DFT results

## Ru(0001) (clean surface), reaction C2F3O2* → C2F3O* + O* at a full inhibitor layer of CF3COOH (bound by CF3COOH → C2O2F3* + ½ H2; 6.3 per nm²), surface cell area 1.57 nm²
rev-vdW-DF2//r2SCAN+rVV10 results
remark: r2SCAN+rVV10 missed its lab check on layers' densities and losses
activation barrier: 1.27 eV

## amorphous Ta2O5 with 4.7×10¹⁴ OH/cm², reaction O-H* + Hf(MeCp)2Me2 → O-Hf(MeCp)Me2* + MeCpH (Hf(MeCp)2Me2 = dimethylbis(methylcyclopentadienyl)hafnium), surface cell area 1.27 nm²
r2SCAN+rVV10 results
remark: this method missed its lab check on barriers; one patch of a glass that a learned potential made; the slab has a lower form
activation barrier (from the adsorbed state): 1.33 eV
transition-state energy (relative to the separated reactants): -0.12 eV